Computed values

- Er₃Os₄Ge₁₃ in Pm3̄n, #223: r²SCAN (remark: metallic, and in good metals electrons carry most of the heat) ratio of bulk modulus to shear modulus 1.80, longitudinal sound velocity 4.73 km s⁻¹, shear-wave speed cs 2.67 km s⁻¹, average sound speed v_avg 2.97 km s⁻¹, ΘD 337 K, minimum lattice contribution to the thermal conductivity 0.81 W m-1 K-1
- La6CoRu in R-3: r²SCAN (remark: metallic, and in good metals electrons carry most of the heat) ratio of bulk modulus to shear modulus 2.69, longitudinal sound velocity 2.85 km s⁻¹, shear-wave speed cs 1.42 km s⁻¹, average sound speed v_avg 1.59 km s⁻¹, ΘD 147 K, minimum lattice contribution to the thermal conductivity 0.30 W m-1 K-1
- C₁₈H₂₀CoN₄O₆ in P1̄, #2: r2SCAN+rVV10 ratio of bulk modulus to shear modulus 3.02, longitudinal sound velocity 4.46 km s⁻¹, shear-wave speed cs 2.14 km s⁻¹, average sound speed v_avg 2.40 km s⁻¹, ΘD 346 K, minimum lattice contribution to the thermal conductivity 1.1 W m-1 K-1
- C₁₈H₄₆Cl₂N₂O₂Si₂ in P1̄, #2: r2SCAN+rVV10 ratio of bulk modulus to shear modulus 2.16, longitudinal sound velocity 4.04 km s⁻¹, shear-wave speed cs 2.16 km s⁻¹, average sound speed v_avg 2.41 km s⁻¹, ΘD 350 K, minimum lattice contribution to the thermal conductivity 1.1 W m-1 K-1
- CaAg₂Se₂ in P3̄m1, #164: r²SCAN ratio of bulk modulus to shear modulus 2.38, longitudinal sound velocity 3.87 km s⁻¹, shear-wave speed cs 2.01 km s⁻¹, average sound speed v_avg 2.25 km s⁻¹, ΘD 235 K, minimum lattice contribution to the thermal conductivity 0.54 W m-1 K-1
- Cu2ZnSnTe3Se in Cm: r2SCAN+rVV10 ratio of bulk modulus to shear modulus 2.33, longitudinal sound velocity 3.87 km s⁻¹, shear-wave speed cs 2.02 km s⁻¹, average sound speed v_avg 2.26 km s⁻¹, ΘD 225 K, minimum lattice contribution to the thermal conductivity 0.49 W m-1 K-1
- NbCr2Si6 in C222: r²SCAN (remark: metallic, and in good metals electrons carry most of the heat) ratio of bulk modulus to shear modulus 1.19, longitudinal sound velocity 8.60 km s⁻¹, shear-wave speed cs 5.41 km s⁻¹, average sound speed v_avg 5.96 km s⁻¹, ΘD 760 K, minimum lattice contribution to the thermal conductivity 2.0 W m-1 K-1
- Hf2Ir3Pt3 in Pmmm: r²SCAN (remark: metallic, and in good metals electrons carry most of the heat) ratio of bulk modulus to shear modulus 1.81, longitudinal sound velocity 4.89 km s⁻¹, shear-wave speed cs 2.76 km s⁻¹, average sound speed v_avg 3.07 km s⁻¹, ΘD 366 K, minimum lattice contribution to the thermal conductivity 0.93 W m-1 K-1
- YbBPO₅ in P3₂21, #154: r²SCAN ratio of bulk modulus to shear modulus 1.87, longitudinal sound velocity 5.76 km s⁻¹, shear-wave speed cs 3.22 km s⁻¹, average sound speed v_avg 3.58 km s⁻¹, ΘD 482 K, minimum lattice contribution to the thermal conductivity 1.4 W m-1 K-1
- Dy5Au2Sb in I4/mcm: r²SCAN (remark: metallic, and in good metals electrons carry most of the heat) ratio of bulk modulus to shear modulus 2.55, longitudinal sound velocity 3.20 km s⁻¹, shear-wave speed cs 1.63 km s⁻¹, average sound speed v_avg 1.82 km s⁻¹, ΘD 183 K, minimum lattice contribution to the thermal conductivity 0.41 W m-1 K-1
- o-phosphorus(V) oxide: r²SCAN ratio of bulk modulus to shear modulus 1.70, longitudinal sound velocity 5.38 km s⁻¹, shear-wave speed cs 3.09 km s⁻¹, average sound speed v_avg 3.43 km s⁻¹, ΘD 438 K, minimum lattice contribution to the thermal conductivity 1.2 W m-1 K-1 [experiment: P2O5 (amorphous): longitudinal speed of sound 3936 m/s, Debye temperature 307 K (from elastic constants)]
- La₃PtIn in C2/m, #12: r²SCAN (remark: metallic, and in good metals electrons carry most of the heat) ratio of bulk modulus to shear modulus 2.83, longitudinal sound velocity 2.72 km s⁻¹, shear-wave speed cs 1.33 km s⁻¹, average sound speed v_avg 1.50 km s⁻¹, ΘD 140 K, minimum lattice contribution to the thermal conductivity 0.29 W m-1 K-1